Simulation summary

Crystal  Space group  Case  Functional  Remark  Specific surface energy [J/m2]
C1 Mg2 Ni4 (0 0 1)  I4$_{1}$/amd, No. 141  16.8 Å slab  MACE-MPA-0 (machine-learned potential)  -  1.50
C1 Cr1 Mo1 N1 (11$\bar{2}$0)  P3m1, No. 156  8.3 Å slab  PET-OMat-S (machine-learned potential)  -  2.07
TiPt3  I4/mmm  (100) surface, 7.8 Å film  GGA-PBEsol  -  2.60
Mo2 Si6 W1 (0 0 1)  Fmmm, No. 69  20.3 Å slab  r²SCAN  -  2.30
IrPTe  Pmn21  (010) surface, 4.9 Å film  LDA  doubtful: it includes the strain energy of another functional's geometry  1.64
Al3 Rh2 Ti1 (1 1 0)  P4/mmm, No. 123  8.3 Å slab  PET-OMAD-S (machine-learned potential)  -  1.88
Fe1 Hf1 P1 (1 0 0)  Pnma, No. 62  6.2 Å slab  HSE  doubtful: it includes the strain energy of another functional's geometry  2.47
In3 La1 Y2 (1 1 0)  P4/mmm, No. 123  5.3 Å slab  GGA-PBEsol  -  0.98
AgCd2AlS4  I-42m  (100) surface, 11.5 Å film  PET-MAD-S 1.6 (machine-learned potential)  -  0.70
La2 Pt1 Se1 (11$\bar{2}$0)  P6$_{3}$/mmc, No. 194  4.1 Å slab  vdW-DF2  doubtful: it includes the strain energy of another functional's geometry  0.87
ordered Cd$_{0.8}$Hg$_{0.2}$S$_{0.4}$Se$_{0.6}$ (11$\bar{2}$0)  R3m, No. 160  4.2 Å slab  BLYP  doubtful: it includes the strain energy of another functional's geometry  0.16
MoRu3Ni2  Amm2  (010) surface, 5.3 Å film  GGA-PBEsol  -  3.17